Relaxed structures from a DFT study of these cases:
- C on Si's site with added H near the interface of nitrided SiO2 on the polar faces of 4H-SiC
- C on Si's site near the interface of nitrided SiO2 on the polar faces of 4H-SiC

They can include metastable forms and reference structures, such as a clean host or a free molecule. Learned potentials proposed many of the starting structures, and made any amorphous part.

A periodic cell (C84H4N13O62Si121, charge +3), relaxed in r2SCAN:
284
Lattice="11.0972 0 0 -0.4268 11.089 0 -0.4669 -0.38 26.8402" pbc="T T T"
C 7.982 0.71 0.535
C 2.019 2.064 0.713
C 6.324 6.514 0.737
C 3.27 7.268 0.653
C 0.219 7.934 0.65
C 10.123 2.946 0.788
N 5.001 1.384 0.92
C 1.209 5.054 0.858
N 8.378 8.792 0.885
N 5.402 9.578 0.861
N 2.45 10.264 0.941
N 10.541 10.977 0.896
N 7.087 3.615 0.967
N 4.184 4.284 0.972
N 9.24 5.831 1.004
Si 7.104 10.025 1.231
Si 1.572 0.34 1.347
Si 9.719 1.148 1.288
Si 6.678 1.907 1.333
Si 3.748 2.588 1.349
Si 5.027 7.879 1.27
Si 1.996 8.585 1.321
Si 10.045 9.307 1.278
Si 4.14 10.775 1.349
Si 0.756 3.329 1.414
Si 8.769 4.137 1.415
Si 5.83 4.774 1.427
Si 2.935 5.5 1.42
Si 8.049 7.087 1.393
Si -0.164 6.24 1.451
C 1.578 0.383 3.244
C 9.683 1.138 3.202
C 6.707 1.862 3.234
C 4.985 7.775 3.182
C 1.997 8.495 3.21
C 10.129 9.237 3.197
C 7.126 10.033 3.174
C 4.142 10.741 3.244
C 3.71 2.596 3.254
C 0.742 3.338 3.287
C 8.826 4.093 3.289
C 5.849 4.833 3.298
C 2.877 5.566 3.29
C -0.125 6.291 3.306
C 7.969 7.061 3.273
Si 8.83 10.5 3.831
Si 6.275 0.152 3.869
Si 3.284 0.88 3.885
Si 0.294 1.614 3.874
Si 8.4 2.362 3.878
Si 5.42 3.095 3.893
Si 2.447 3.832 3.907
Si 10.54 4.563 3.911
Si 7.549 5.332 3.914
Si 4.575 6.067 3.9
Si 1.585 6.787 3.898
Si 9.685 7.541 3.895
Si 6.696 8.31 3.853
Si 3.71 9.023 3.86
Si 0.717 9.754 3.863
C 8.835 10.483 5.74
C 6.278 0.144 5.773
C 3.292 0.879 5.782
C 0.299 1.611 5.768
C 8.41 2.357 5.773
C 5.431 3.1 5.785
C 2.446 3.84 5.795
C 10.545 4.572 5.793
C 7.552 5.329 5.799
C 4.576 6.069 5.791
C 1.584 6.794 5.79
C 9.683 7.538 5.784
C 6.689 8.287 5.766
C 3.71 9.01 5.766
C 0.727 9.737 5.761
Si 1.584 0.376 6.384
Si 9.689 1.115 6.381
Si 6.708 1.864 6.411
Si 3.73 2.605 6.408
Si 0.737 3.338 6.4
Si 8.833 4.087 6.401
Si 5.851 4.827 6.423
Si 2.876 5.566 6.415
Si -0.129 6.301 6.402
Si 7.976 7.05 6.415
Si 4.993 7.784 6.419
Si 2.01 8.512 6.413
Si 10.116 9.257 6.396
Si 7.129 10 6.4
Si 4.148 10.734 6.405
C 1.583 0.372 8.265
C 9.684 1.114 8.261
C 6.703 1.874 8.302
C 3.73 2.615 8.29
C 0.731 3.345 8.283
C 8.821 4.099 8.276
C 5.842 4.834 8.316
C 2.873 5.574 8.301
C -0.138 6.312 8.28
C 7.976 7.055 8.312
C 4.987 7.787 8.317
C 2.005 8.518 8.311
C 10.118 9.266 8.291
C 7.128 10.002 8.298
C 4.146 10.737 8.302
Si -0.121 -0.098 8.909
Si 7.984 0.636 8.932
Si 4.998 1.375 8.94
Si 2.034 2.087 8.878
Si 10.091 2.845 8.863
Si 7.129 3.602 8.941
Si 1.163 5.1 8.895
Si 9.265 5.811 8.935
Si 0.292 8.022 8.932
Si 8.416 8.779 8.938
Si 2.439 10.243 8.93
Si 4.142 4.337 8.961
Si 6.271 6.555 8.959
Si 3.285 7.289 8.966
Si 5.426 9.501 8.953
C 2.041 2.075 10.744
C 10.081 2.847 10.712
C -0.115 -0.087 10.812
C 7.985 0.645 10.828
C 4.989 1.381 10.834
C 7.131 3.613 10.834
C 1.159 5.112 10.76
C 9.266 5.813 10.837
C 0.28 8.019 10.84
C 8.426 8.794 10.843
C 2.435 10.243 10.834
C 4.134 4.344 10.874
C 6.271 6.565 10.859
C 3.268 7.293 10.891
C 5.425 9.497 10.856
Si 0.722 3.342 11.161
Si 1.586 0.389 11.432
Si 9.699 1.159 11.432
Si 8.856 4.077 11.448
Si 10.139 9.29 11.435
Si 6.695 1.89 11.451
Si 3.695 2.61 11.477
Si 5.854 4.839 11.501
Si 2.828 5.559 11.521
Si -0.13 6.279 11.497
Si 7.992 7.066 11.46
Si 4.979 7.774 11.526
Si 1.966 8.533 11.452
Si 7.132 10.017 11.475
Si 4.15 10.742 11.463
C 0.74 3.293 12.886
C 9.72 1.185 13.325
C 6.682 1.897 13.315
C 8.028 7.11 13.322
C 3.648 2.59 13.384
C 8.897 4.059 13.363
C 5.89 4.852 13.409
C -0.135 6.239 13.448
C 4.923 7.76 13.447
C 1.796 8.693 13.387
C 10.352 9.382 13.411
C 7.172 10.017 13.36
C 4.167 10.726 13.35
C 1.552 0.2 13.474
C 2.791 5.557 13.459
C 0.723 9.791 13.57
Si 0.342 1.786 13.895
Si 8.396 2.373 13.945
Si 2.196 3.739 13.921
Si -0.382 4.355 13.925
Si 7.665 5.359 13.937
Si 6.29 0.172 13.966
Si 3.327 0.834 14.019
Si 5.409 3.131 14.015
Si 9.748 7.617 13.996
Si 6.696 8.292 14.005
Si 3.626 9.052 13.956
Si 8.883 10.584 13.981
Si 4.529 5.985 14.094
Si 1.5 6.8 14.123
C 0.73 3.248 15.21
O 7.947 5.478 15.54
H 6.711 8.28 15.485
O 3.635 0.934 15.638
O 8.395 2.194 15.577
O 3.414 8.986 15.569
O 8.611 10.764 15.605
N 6.321 0.409 15.7
O 4.516 5.671 15.72
N 9.558 7.805 15.701
N 5.359 3.097 15.761
N 1.544 6.884 15.886
Si 7.945 0.756 16.228
Si 5.062 1.453 16.311
H 0.708 3.211 16.299
N 0.766 9.499 16.283
Si 8.994 6.324 16.44
Si 2.151 8.442 16.432
H 0.898 10.489 16.459
O 10.357 5.415 16.653
Si 4.997 4.49 16.765
Si 10.426 8.742 16.893
Si 0.579 6.224 17.223
O 6.12 5.172 17.718
O 7.929 0.856 17.8
O 3.9 3.904 17.839
O 8.225 6.767 17.753
O 4.925 1.503 17.919
O -0.072 7.577 17.857
O 2.733 8.222 17.901
O 9.59 9.599 17.969
Si 6.879 6.343 18.542
O 1.166 5.589 18.61
O 5.968 7.672 18.707
O 0.321 0.521 18.777
Si 3.984 2.558 18.763
O 2.521 1.897 18.913
Si 7.623 0.414 19.323
O 2.099 10.317 19.309
Si 9.976 10.446 19.296
Si 2.534 8.761 19.41
O 6.076 10.324 19.366
Si 1.755 0.637 19.536
Si 5.579 8.821 19.786
O 9.036 -0.095 19.887
O 7.45 5.797 19.939
Si 0.699 6.316 20.041
O 7.345 1.772 20.145
O 10.162 6.17 20.144
O 1.465 7.768 20.128
O 3.994 8.763 20.087
O 4.578 2.795 20.231
O -0.403 9.761 20.609
Si 8.808 5.511 20.776
O 8.91 3.887 20.912
O 1.462 0.784 21.133
O 6.296 8.411 21.168
Si 7.878 2.718 21.365
O 1.217 5.575 21.395
Si 5.097 2.613 21.748
Si 0.213 10.65 21.846
O 6.506 3.394 21.926
O 5.405 1.068 22.155
O 8.574 6.166 22.229
O 7.624 10.399 22.19
O 8.601 1.83 22.516
Si 6.622 9.191 22.529
O 10.548 0.101 22.773
O 3.952 3.117 22.759
O 1.246 9.877 22.829
Si 8.983 0.335 23.003
Si 1.305 5.754 22.99
O 5.303 9.798 23.236
O 2.364 6.901 23.427
Si 5.268 0.223 23.524
Si 7.732 6.617 23.506
O 7.317 8.162 23.523
O 1.817 4.369 23.619
O 6.41 5.692 23.679
O -0.085 6.143 23.718
O 3.714 0.197 23.899
Si 3.182 3.649 24.057
Si 2.025 10.339 24.176
O 8.65 0.026 24.583
O 4.586 7.301 24.733
O 6.137 0.855 24.767
O 4.206 4.663 24.806
Si 5.3 5.843 24.822
O 8.646 6.532 24.828
Si 2.992 7.517 24.764
O 2.546 9.033 24.963
O 2.661 2.515 25.092
Si 10.137 6.044 25.063
O 1.498 0.112 25.153
O -0.056 2.154 25.205
O 8.256 2.387 25.35
Si 7.599 0.875 25.483
O 10.004 4.474 25.467
Si 1.42 1.644 25.669
Si 9.732 2.913 25.799
O 2.521 6.678 26.119
O -0.265 7.164 26.106
O 6.136 5.867 26.215
H 0.791 4.672 26.608

A periodic cell (C84H4N13O62Si121, net moment 1 μB), relaxed in r2SCAN:
284
Lattice="11.0972 0 0 -0.4268 11.089 0 -0.4669 -0.38 26.8402" pbc="T T T"
C 7.985 0.7 0.545
C 2.028 2.06 0.708
C 3.285 7.29 0.699
C 0.206 7.944 0.691
C 10.129 2.939 0.799
C 6.341 6.511 0.759
N 5.004 1.375 0.93
C 1.214 5.056 0.867
N 8.374 8.781 0.894
N 5.405 9.562 0.872
N 2.447 10.246 0.944
N 10.542 10.967 0.901
N 7.095 3.605 0.98
N 4.194 4.282 0.978
N 9.249 5.819 1.013
Si 9.728 1.133 1.31
Si 5.027 7.849 1.284
Si 1.991 8.548 1.339
Si 10.045 9.284 1.303
Si 7.103 10.004 1.257
Si 1.576 0.324 1.36
Si 6.68 1.899 1.357
Si 3.756 2.586 1.367
Si 0.764 3.329 1.429
Si 8.777 4.132 1.439
Si 5.842 4.773 1.444
Si 2.944 5.512 1.429
Si 8.048 7.071 1.411
Si 4.137 10.755 1.365
Si -0.16 6.245 1.471
C 9.683 1.13 3.218
C 6.708 1.852 3.25
C 4.993 7.765 3.202
C 1.99 8.492 3.236
C 10.125 9.234 3.219
C 7.129 10.023 3.188
C 1.576 0.377 3.252
C 3.709 2.587 3.265
C 0.745 3.329 3.299
C 8.832 4.082 3.308
C 5.855 4.822 3.313
C 2.88 5.557 3.3
C -0.12 6.279 3.324
C 7.981 7.049 3.287
C 4.14 10.729 3.252
Si 6.276 0.134 3.879
Si 3.285 0.866 3.897
Si 0.299 1.601 3.893
Si 8.407 2.347 3.897
Si 5.421 3.082 3.908
Si 2.451 3.823 3.925
Si 10.548 4.553 3.934
Si 7.558 5.319 3.933
Si 4.579 6.055 3.914
Si 1.59 6.779 3.915
Si 9.692 7.53 3.914
Si 6.699 8.29 3.862
Si 3.71 9 3.863
Si 0.722 9.738 3.878
Si 8.837 10.485 3.851
C 6.276 0.129 5.778
C 3.288 0.867 5.793
C 0.3 1.603 5.79
C 8.411 2.343 5.791
C 5.422 3.083 5.801
C 2.442 3.826 5.814
C 10.55 4.556 5.818
C 7.56 5.31 5.818
C 4.572 6.052 5.805
C 1.587 6.781 5.806
C 9.693 7.524 5.803
C 6.696 8.272 5.769
C 3.712 8.996 5.768
C 0.729 9.737 5.778
C 8.838 10.479 5.76
Si 1.583 0.372 6.413
Si 9.691 1.111 6.41
Si 6.703 1.851 6.414
Si 3.715 2.589 6.434
Si 0.735 3.325 6.434
Si 8.839 4.068 6.428
Si 5.848 4.813 6.426
Si 2.866 5.553 6.439
Si -0.121 6.287 6.429
Si 7.98 7.04 6.42
Si 4.993 7.775 6.414
Si 2.009 8.507 6.413
Si 10.118 9.252 6.406
Si 7.13 9.989 6.401
Si 4.142 10.721 6.405
C 1.587 0.371 8.303
C 9.694 1.111 8.3
C 6.702 1.854 8.298
C 3.711 2.59 8.326
C 0.737 3.322 8.325
C 8.839 4.067 8.311
C 5.844 4.81 8.312
C 2.861 5.548 8.331
C -0.122 6.284 8.316
C 7.981 7.037 8.312
C 4.989 7.768 8.304
C 2.007 8.506 8.302
C 10.12 9.251 8.292
C 7.131 9.984 8.293
C 4.143 10.718 8.297
Si -0.115 -0.118 8.93
Si 7.981 0.62 8.923
Si 4.995 1.355 8.934
Si 10.124 2.836 8.942
Si 7.128 3.58 8.934
Si 9.264 5.796 8.937
Si 6.268 6.537 8.938
Si 0.297 8.016 8.93
Si 8.419 8.765 8.935
Si 5.422 9.487 8.934
Si 2.435 10.226 8.938
Si 2.007 2.083 8.97
Si 4.142 4.315 8.965
Si 1.155 5.048 8.965
Si 3.281 7.278 8.953
C -0.109 -0.115 10.818
C 7.978 0.62 10.809
C 4.993 1.354 10.818
C 10.132 2.836 10.835
C 7.131 3.585 10.821
C 9.264 5.796 10.83
C 6.268 6.537 10.832
C 0.286 8.016 10.817
C 8.428 8.773 10.837
C 5.42 9.475 10.831
C 2.438 10.213 10.832
C 2.003 2.067 10.888
C 4.142 4.316 10.867
C 1.151 5.044 10.874
C 3.269 7.278 10.856
Si 9.692 1.105 11.419
Si 6.697 1.86 11.43
Si 8.847 4.062 11.438
Si 7.982 7.044 11.426
Si 7.123 9.986 11.443
Si 4.147 10.719 11.442
Si 1.591 0.315 11.514
Si 3.713 2.578 11.486
Si 0.738 3.316 11.511
Si 5.86 4.812 11.475
Si 2.857 5.554 11.496
Si -0.129 6.299 11.464
Si 4.98 7.749 11.477
Si 1.966 8.503 11.479
Si 10.148 9.274 11.466
C 9.667 1.085 13.276
C 6.701 1.869 13.298
C 8.852 4.053 13.339
C 7.991 7.072 13.286
C 7.124 9.977 13.329
C 4.154 10.704 13.327
C 3.716 2.549 13.362
C 0.744 3.134 13.397
C 5.89 4.827 13.391
C 2.854 5.578 13.375
C -0.147 6.322 13.36
C 4.945 7.737 13.39
C 1.847 8.569 13.383
C 10.282 9.33 13.395
C 1.571 0.107 13.476
Si 6.267 0.147 13.939
Si 8.418 2.332 13.903
Si 10.552 4.597 13.906
Si 7.634 5.347 13.928
Si 9.687 7.622 13.916
Si 3.648 9.004 13.893
Si 8.82 10.501 13.936
Si 3.307 0.808 14.006
Si 0.272 1.391 13.972
Si 5.439 3.1 13.991
Si 4.56 5.994 14.044
Si 6.676 8.261 13.96
C 0.722 9.644 13.964
Si 2.491 3.861 14.059
Si 1.545 6.751 14.061
C 0.82 3.958 14.907
H 0.182 1.361 15.448
H 6.68 8.244 15.441
O 8.419 2.176 15.541
O 7.957 5.486 15.536
O 3.51 8.974 15.515
N 0.713 9.466 15.511
O 3.625 0.942 15.629
N 9.474 7.83 15.615
O 8.531 10.714 15.563
N 6.295 0.413 15.682
H 0.61 3.269 15.717
O 4.589 5.719 15.686
N 5.389 3.1 15.753
N 1.646 6.858 15.828
Si 7.922 0.751 16.177
Si 2.096 8.538 16.178
Si 5.04 1.462 16.29
Si 8.976 6.391 16.42
Si -0.613 8.892 16.537
Si 5.024 4.513 16.714
O 10.346 5.538 16.737
Si 0.613 6.36 17.141
O 0.053 7.83 17.595
O 6.151 5.185 17.687
O 8.204 6.86 17.73
O 2.462 8.705 17.724
O 9.878 9.852 17.7
O 7.911 0.894 17.754
O 3.941 3.967 17.833
O 4.865 1.524 17.906
Si 6.875 6.376 18.502
O 1.163 5.779 18.573
O 5.937 7.685 18.678
Si 4.008 2.631 18.761
O 0.276 0.771 18.854
O 2.507 2.105 19.034
Si 10.045 10.537 19.155
Si 7.631 0.384 19.253
Si 2.424 8.981 19.299
O 6.017 10.362 19.296
O 2.09 10.555 19.456
Si 1.703 0.858 19.624
Si 5.506 8.862 19.703
O 8.575 10.786 19.714
O 7.453 5.829 19.903
O 3.912 8.807 19.888
Si 0.683 6.465 20
O 1.405 7.936 20.026
O 7.462 1.728 20.131
O 10.144 6.269 20.093
O 4.684 2.83 20.21
O -0.355 9.871 20.505
Si 8.819 5.541 20.724
O 8.957 3.911 20.832
O 6.153 8.478 21.128
O 1.357 0.952 21.22
Si 7.963 2.718 21.324
O 1.205 5.753 21.364
Si 5.169 2.631 21.735
Si 0.198 10.699 21.812
O 6.595 3.391 21.898
O 5.468 1.085 22.149
O 7.563 10.451 22.12
O 8.573 6.135 22.199
O 8.7 1.844 22.478
Si 6.581 9.225 22.479
O 4.028 3.133 22.75
O 10.5 -0.024 22.778
O 1.273 9.931 22.76
Si 8.955 0.322 22.983
Si 1.307 5.814 22.973
O 5.309 9.826 23.269
O 2.359 6.943 23.448
O 7.342 8.176 23.399
Si 5.28 0.259 23.53
O 1.856 4.388 23.47
Si 7.731 6.623 23.467
O 6.395 5.726 23.661
O -0.084 6.127 23.729
O 3.714 0.258 23.84
Si 3.192 3.681 24.011
Si 2.037 10.381 24.126
O 8.587 0.009 24.547
O 4.597 7.339 24.715
O 6.122 0.892 24.785
O 4.189 4.708 24.77
Si 5.298 5.878 24.829
O 8.643 6.557 24.781
Si 2.998 7.55 24.793
O 2.58 9.088 24.908
O 2.635 2.566 25.047
O 1.507 0.15 25.1
Si 10.126 6.058 25.083
O -0.057 2.171 25.205
O 8.269 2.366 25.346
Si 7.59 0.869 25.508
O 9.968 4.478 25.457
Si 1.425 1.668 25.666
Si 9.73 2.917 25.819
O 2.518 6.73 26.12
O -0.294 7.145 26.12
O 6.133 5.856 26.209
H 0.789 4.683 26.617

A periodic cell (C84H4N13O62Si121, net moment 1 μB), relaxed in r2SCAN:
284
Lattice="11.0972 0 0 -0.4268 11.089 0 -0.4669 -0.38 26.8402" pbc="T T T"
C 7.989 0.694 0.538
C 2.026 2.053 0.713
C 3.282 7.279 0.699
C 0.205 7.941 0.689
C 10.129 2.932 0.799
C 6.338 6.509 0.756
N 5.002 1.371 0.923
C 1.213 5.052 0.869
N 8.371 8.779 0.887
N 5.402 9.56 0.867
N 2.446 10.243 0.944
N 10.541 10.964 0.899
N 7.091 3.602 0.971
N 4.189 4.279 0.975
N 9.248 5.818 1.007
Si 9.727 1.128 1.31
Si 6.679 1.896 1.347
Si 5.024 7.846 1.282
Si 1.99 8.544 1.334
Si 10.043 9.282 1.297
Si 7.101 10.001 1.254
Si 1.574 0.318 1.363
Si 3.755 2.582 1.364
Si 0.762 3.325 1.428
Si 8.773 4.129 1.431
Si 5.838 4.771 1.438
Si 2.941 5.508 1.433
Si 8.045 7.069 1.406
Si 4.135 10.752 1.363
Si -0.161 6.243 1.469
C 9.678 1.128 3.214
C 6.705 1.851 3.24
C 4.988 7.767 3.2
C 1.987 8.491 3.231
C 10.12 9.233 3.211
C 7.123 10.023 3.185
C 1.573 0.373 3.251
C 3.707 2.586 3.261
C 0.741 3.328 3.295
C 8.826 4.083 3.299
C 5.85 4.823 3.304
C 2.877 5.558 3.299
C -0.125 6.282 3.32
C 7.974 7.051 3.28
C 4.136 10.728 3.25
Si 8.831 10.481 3.846
Si 6.271 0.135 3.878
Si 3.281 0.865 3.893
Si 0.294 1.6 3.886
Si 8.4 2.348 3.889
Si 5.42 3.084 3.9
Si 2.448 3.824 3.918
Si 10.541 4.556 3.924
Si 7.55 5.323 3.923
Si 4.577 6.058 3.909
Si 1.585 6.781 3.911
Si 9.684 7.533 3.907
Si 6.692 8.292 3.861
Si 3.704 9.001 3.865
Si 0.716 9.733 3.874
C 6.268 0.134 5.781
C 3.282 0.87 5.787
C 0.291 1.603 5.778
C 8.402 2.348 5.783
C 5.422 3.089 5.79
C 2.439 3.831 5.802
C 10.54 4.564 5.804
C 7.548 5.321 5.805
C 4.571 6.06 5.798
C 1.579 6.787 5.801
C 9.68 7.532 5.793
C 6.685 8.278 5.772
C 3.703 9.001 5.773
C 0.719 9.732 5.771
C 8.827 10.476 5.753
Si 1.573 0.367 6.396
Si 9.679 1.107 6.391
Si 6.697 1.856 6.416
Si 3.718 2.597 6.415
Si 0.726 3.331 6.411
Si 8.823 4.08 6.408
Si 5.841 4.82 6.424
Si 2.866 5.561 6.423
Si -0.137 6.3 6.412
Si 7.97 7.046 6.419
Si 4.983 7.781 6.422
Si 2 8.51 6.42
Si 10.109 9.254 6.408
Si 7.119 9.995 6.405
Si 4.133 10.726 6.412
C 1.574 0.363 8.276
C 9.676 1.105 8.27
C 6.692 1.861 8.308
C 3.719 2.602 8.296
C 0.724 3.334 8.293
C 8.815 4.088 8.281
C 5.834 4.819 8.313
C 2.865 5.564 8.306
C -0.143 6.306 8.29
C 7.97 7.044 8.313
C 4.977 7.777 8.318
C 1.995 8.512 8.317
C 10.11 9.258 8.302
C 7.116 9.993 8.3
C 4.129 10.726 8.31
Si -0.129 -0.104 8.923
Si 7.973 0.629 8.933
Si 4.983 1.365 8.944
Si 2.02 2.075 8.893
Si 10.081 2.837 8.869
Si 7.118 3.592 8.938
Si 1.15 5.091 8.9
Si 9.257 5.805 8.934
Si 6.259 6.546 8.945
Si 8.404 8.773 8.938
Si 5.409 9.496 8.949
Si 4.13 4.326 8.958
Si 3.267 7.285 8.972
Si 0.286 8.02 8.95
Si 2.419 10.233 8.953
C 10.07 2.837 10.72
C -0.128 -0.092 10.82
C 7.972 0.635 10.83
C 4.973 1.365 10.843
C 2.023 2.059 10.758
C 7.122 3.599 10.833
C 1.149 5.1 10.764
C 9.26 5.804 10.838
C 6.26 6.546 10.839
C 8.409 8.784 10.836
C 5.402 9.487 10.85
C 4.126 4.329 10.872
C 3.248 7.287 10.892
C 0.274 8.017 10.858
C 2.41 10.231 10.863
Si 0.716 3.327 11.168
Si 9.691 1.144 11.435
Si 6.683 1.874 11.444
Si 8.849 4.067 11.442
Si 7.977 7.054 11.433
Si 1.564 0.375 11.5
Si 3.677 2.594 11.475
Si 5.849 4.824 11.485
Si 2.823 5.549 11.508
Si -0.13 6.278 11.497
Si 4.967 7.754 11.493
Si 1.95 8.528 11.539
Si 10.125 9.288 11.459
Si 7.111 10.001 11.457
Si 4.123 10.723 11.472
C 0.717 3.299 12.895
C 9.698 1.177 13.336
C 6.662 1.886 13.313
C 7.998 7.085 13.294
C 7.12 10.008 13.342
C 3.633 2.583 13.39
C 8.882 4.056 13.363
C 5.885 4.835 13.402
C 2.792 5.537 13.443
C 4.933 7.727 13.394
C 10.234 9.362 13.363
C 4.126 10.708 13.372
C 1.509 0.261 13.496
C -0.135 6.251 13.461
C 1.83 8.631 13.472
Si 6.251 0.159 13.95
Si 0.327 1.796 13.916
Si 8.382 2.365 13.931
Si 2.18 3.742 13.915
Si -0.394 4.371 13.915
Si 7.657 5.35 13.93
Si 9.703 7.616 13.928
Si 3.279 0.829 14.024
Si 5.391 3.121 13.993
Si 6.676 8.272 13.966
Si 3.652 8.996 13.97
C 0.565 9.821 13.968
Si 8.829 10.559 13.957
Si 4.529 5.973 14.055
Si 1.537 6.806 14.118
C 0.698 3.287 15.217
H 6.689 8.249 15.446
N 0.319 9.879 15.429
O 7.965 5.496 15.542
O 8.364 2.203 15.572
N 9.514 7.834 15.633
O 3.756 8.796 15.601
O 8.511 10.745 15.58
N 6.282 0.413 15.691
O 3.605 0.935 15.657
O 4.533 5.685 15.7
N 5.341 3.103 15.753
N 1.692 6.817 15.887
H 0.961 10.514 15.89
Si 7.9 0.763 16.199
Si 5.039 1.458 16.292
H 0.676 3.277 16.307
Si 8.97 6.407 16.426
Si 2.49 8.3 16.502
Si -0.628 8.915 16.564
Si 5.001 4.504 16.736
O 10.351 5.572 16.743
Si 0.612 6.379 17.182
O 0.155 7.897 17.613
O 6.12 5.204 17.699
O 8.177 6.879 17.725
O 7.904 0.876 17.779
O 9.777 9.771 17.76
O 4.954 1.517 17.912
O 3.928 3.927 17.853
O 3.009 7.999 18.011
Si 6.858 6.387 18.515
O 1.119 5.748 18.607
O 5.916 7.689 18.742
O 0.348 0.627 18.827
Si 4.036 2.576 18.758
O 2.585 1.902 18.94
O 2.107 10.278 19.122
Si 10.04 10.467 19.192
Si 7.651 0.4 19.29
Si 2.597 8.746 19.392
O 6.062 10.353 19.375
Si 1.825 0.612 19.496
O 9.045 -0.222 19.778
Si 5.575 8.855 19.817
O 7.457 5.82 19.899
O 10.141 6.277 20.132
Si 0.684 6.4 20.056
O 1.474 7.837 20.141
O 7.45 1.752 20.15
O 4.648 2.809 20.225
O 3.999 8.865 20.192
O -0.363 9.767 20.527
Si 8.806 5.556 20.75
O 8.941 3.93 20.878
O 1.61 0.683 21.113
O 6.348 8.433 21.165
Si 7.943 2.735 21.352
O 1.182 5.635 21.398
Si 5.145 2.616 21.748
Si 0.257 10.609 21.796
O 6.562 3.391 21.916
O 5.454 1.072 22.151
O 8.555 6.18 22.21
O 7.654 10.441 22.17
O 8.683 1.868 22.507
Si 6.674 9.216 22.525
O 10.585 0.106 22.694
O 3.994 3.112 22.753
O 1.236 9.828 22.829
Si 9.031 0.359 22.991
Si 1.293 5.767 23.003
O 5.344 9.8 23.222
O 2.348 6.907 23.449
Si 5.292 0.218 23.517
O 1.835 4.358 23.549
Si 7.732 6.624 23.505
O 7.382 8.191 23.511
O 6.389 5.732 23.655
O -0.101 6.115 23.733
O 3.726 0.181 23.84
Si 3.192 3.652 24.038
Si 2.036 10.328 24.158
O 8.686 0.038 24.561
O 4.585 7.317 24.707
O 6.161 0.837 24.761
O 4.205 4.676 24.776
Si 5.297 5.863 24.829
O 8.633 6.494 24.818
Si 2.986 7.508 24.799
O 2.57 9.042 24.955
O 1.516 0.123 25.115
O 2.658 2.519 25.064
Si 10.13 6.036 25.099
O -0.052 2.143 25.206
O 8.267 2.371 25.349
Si 7.622 0.856 25.499
O 10.001 4.454 25.467
Si 1.428 1.642 25.677
Si 9.738 2.899 25.822
O 2.522 6.678 26.123
O -0.29 7.139 26.117
O 6.133 5.856 26.206
H 0.794 4.678 26.62
